Simulation summary

At the r2SCAN level, CSn2V6 [P-62m] shows an average volume of vanadium atoms by Bader partitioning of 11.9 Å3, an average volume of tin atoms by Bader partitioning of 23.8 Å3 and an average volume of carbon atoms by Bader partitioning of 11.0 Å3.
According to HSE06, AsAuSn2 [R-3m] has a computed Eg of 0.00 eV.